With r²SCAN ΔSCF on r²SCAN+rVV10 geometries, we obtain for an N atom (in a molecule with no bond to the surface; bonded to H, C and N; donating an H bond to O) of intact adsorbed 1,2,4-triazole on amorphous SiO2 with 4.1 Si-CH3 per nm² (coverage 0.69 per nm²) (remark: not checked against measurements; one small patch, and a learned potential made the glass) a core-level N 1s binding-energy shift (relative to N bonded to H, C and N in gaseous triazole) of -1.89 eV, an initial-state part of the N 1s shift (relative to N bonded to H, C and N in gaseous triazole) of -0.67 eV and a final-state (screening) part of the N 1s shift (relative to N bonded to H, C and N in gaseous triazole) of -1.22 eV.
With r²SCAN+rVV10, we obtain for antipolar orthorhombic (Pbca) ZrO2 with Si on 12.5% of the cation sites, with the dopants clustered on neighbouring sites (fully relaxed Zr28Si4O64 supercell) an average Bader charge of Si of 3.30 e, an average Bader charge of Zr of 2.69 e and an average Bader charge of O of -1.38 e.
Calculations on off-center Cl on the Os site in Os2Al3 (I4/mmm) with RPBE (remark: not checked against measurements) yield a formation energy relative to the most stable Cl site in the extreme Os-rich limit, where a native defect has zero formation energy of 1.50 eV, a formation energy relative to the most stable Cl site in the extreme Al-rich limit, where a native defect has zero formation energy of 0.00 eV and a relative formation energy of Cl (most stable site = 0) at chemical potentials midway between the two limits of 0.21 eV.
With r²SCAN ΔSCF, we obtain for a Hf atom (bonded to 5 O at 2.05 to 2.15 Å and 1 F at 2.17 Å; bonded to the added F; 3.0 Å into the orthorhombic Hf0.5Zr0.5O2 from the electrode's outer plane that the polarization points towards) at F on O's site (2.0 Å into the orthorhombic Hf0.5Zr0.5O2 from the electrode's outer plane that the polarization points towards) in a stack of orthorhombic Hf0.5Zr0.5O2 between TiN(111) electrodes with 5.6 more O per nm² (remark: atoms' shifts narrowly missed their lab check; one small model of the interface; the oxide has a head-to-head domain wall; without the defect, a final state screened by an electron from the metal, up to 1 eV under the poorly screened one; a final state screened by an electron from the metal, up to 1 eV under the poorly screened one; the frozen core made Hf's shifts 21% too large in test molecules) a XPS binding-energy shift of Hf 4f from the same atom's defect-free value of -0.41 eV.
Calculations on the 180° polarization domain wall on the (100) plane of orthorhombic HfO2 (space group No. 29, Pca2_1) (half-unit-cell shift of the polar layers, tetragonal pattern preserved, -1% biaxial strain transverse to the polar axis) with r²SCAN (remark: not checked against measurements) yield a ΔP across the wall (O staying in its cation tetrahedron) of 110.9 μC cm⁻².
With scalar-relativistic ωB97M-V, we obtain for an isolated neutral Mg–Cs atom pair (lowest state found, E(AB) − E(A) − E(B)) (remark: not checked against measurements) a two-body interaction energy at 3 Å separation of 0.777 eV, a two-body interaction energy at 3.25 Å separation of 0.390 eV, a two-body interaction energy at 3.5 Å separation of 0.165 eV and a two-body interaction energy at 3.75 Å separation of 0.042 eV.
Calculations on CH3C(CH2)CH2* → CH3C(CH)CH2* + H* on the Al-terminated RuAl(100) surface with RPBE//rev-vdW-DF2 (remark: not checked against measurements) yield a reaction energy relative to isolated adsorbed species, without coadsorbate interactions of 0.66 eV.
With GGA-PBEsol, we obtain for a single Cu adatom on the W(110) surface whose outermost layer is one-quarter Au (remark: the same calculation in r2SCAN+rVV10 missed its lab check on metal adatoms; the added element's arrangement is assumed) an adatom adsorption energy, E_ads = E(slab+atom) − E(slab) − E(atom) of -3.903 eV.
With optB88-vdW//r²SCAN+rVV10, we obtain for the reaction Mo(NtBu)2(NMe2)2 → MoC12H30N4* (in which the surface's N-Si bond parts; Mo(NtBu)2(NMe2)2 = bis(tert-butylimido)bis(dimethylamido)molybdenum) on amorphous Si3N4 with 4.3 NH2 and 4.3 NH per nm² (2.33 nm² cell) (remark: r2SCAN+rVV10 missed its lab check on barriers; its edge-sharing tetrahedra may be unusually reactive; one patch of a glass that a learned potential made; the slab has a lower form) a ΔE‡ (from the adsorbed state) of 1.37 eV and a transition-state energy relative to the separated reactants of 0.07 eV.
Calculations on 3C-SiC (F-43m) containing 1.5×10²¹ cm⁻³ of substitutional Ge_C (3.12% of the C sublattice) (periodic neutral impurities, r2SCAN lattice of the undoped host, spin-orbit coupling neglected) with HSE06 on r²SCAN geometries (remark: not checked against measurements; the valence band edge is ill-defined) yield a theoretical mean energy of the in-gap impurity band above the valence band maximum of 0.40 eV, a theoretical low-energy edge of the impurity band in the forbidden gap, measured from the VB top of 0.16 eV, a theoretical high-energy edge of the impurity band in the forbidden gap, measured from the top of the valence band of 0.53 eV, a proportion of in-gap impurity band states occupied by electrons of 100 %, an in-gap IB weight on Ge of 24 % and a percentage of the dopant-induced band in the gap residing on the atoms next to germanium of 17 %.
Calculations on an In atom (bonded to 5 O at 2.02 to 2.56 Å) in amorphous oxide of In and Zn in the atomic ratio 1:3 (undefected host, quenched structure no. 4) with r²SCAN with semicore states (remark: such values missed their lab check, which had only other elements; a learned potential made the glass) yield a ¹¹⁵In quadrupolar coupling constant C_Q of -261 MHz.
Calculations on N(CH3)2 adsorbate on the silicon-terminated (112) face of tetragonal-phase WSi2 with rev-vdW-DF2 (remark: this method missed its lab check) yield an energy of formation from CH4(g), NH3(g) and H2(g) of 0.57 eV.
Calculations on Mn at the coincidence-site interface formed by Cu(111) and 3C-SiC(-1-1-1) with C termination (substituting at the most open Cu lattice site, areal density one solute per 0.72 nm², 13:9 cell matching, rotation angle 13.9°, SiC in-plane strains of -1.4% and -1.4%) with r²SCAN (remark: not checked against measurements; an idealized interface, with no sites tried inside the SiC) yield an energy of the segregated solute minus that of the solute on a substitutional site in bulk Cu of -0.03 eV.
Calculations on the reaction TiCpCl3* → TiCl3* + (Cp)* on Al-terminated Al3Ti(110) with RPBE//rev-vdW-DF2 (remark: only an estimate, as no saddle converged) yield a transition-state energy relative to the adsorbed reactant of 1.17 eV and an apparent activation barrier, referenced to the gas-phase reactant of 1.06 eV.
Calculations on RuO4 adsorbed on a full inhibitor layer of pivalic acid (bound by tBuCOOH → C5H9O2* + ½ H2; 3.8 per nm²) on bare Ru(0001) (1.57 nm² cell) with r²SCAN+rVV10 (remark: the inhibitors move aside, over an unknown barrier) yield a shortest distance from the molecule's O to the surface's Ru of 1.93 Å, a z-position of the precursor Ru relative to the top heavy atom of the undisturbed layer of -2.3 Å and a Bader net charge of the adsorbate of -1.35 e.
With HSE, we obtain for Cu on the Si site (Cu_Si) in 4H-silicon carbide (4H polytype, charge +1, spin 1, on the hexagonal site of Si, about C1 symmetry, nucleus: Si with 4 C at 1.86 to 1.89 Å, 1.86 Å from the atom with the most spin) (remark: rough, as it's sensitive to the k-mesh; the isotropic part lacks core polarization) a Fermi-contact hyperfine coupling a for silicon-29 of 9.03 MHz and a ²⁹Si anisotropic hyperfine parameter b (with A∥ = a + 2b) of -0.62 MHz.